Task: estimate the DFT (LDA) result for ZrPd2 (space group Fddd).
Answer: volume per atom 16 Å³ per atom

Task: estimate the DFT-r2SCAN result for ScY2ZnN (space group P4/mmm).
Answer: volume per atom 20 Å³ per atom

Q: What does DFT-r2SCAN give for AlGa3B3N7 (space group R3m) (at a pressure of 8 GPa)?
A: The volume per atom is 9 Å³ per atom.

Q: What does OFR2 give for V3Ta (space group Fm-3m)?
A: The volume per atom is 14 Å³ per atom.